Calculated properties

Q: What does DFT-r2SCAN give for orthorhombic Mn3Co2Ge5 (space group No. 47)?
A: The largest atomic magnetic moment is 3.63 μ_B, the Js is 0.00 T, the absolute DOS spin polarization at EF is 0.00 % and the ferromagnetic stabilization energy relative to the lowest competing magnetic order is -38 meV per magnetic atom.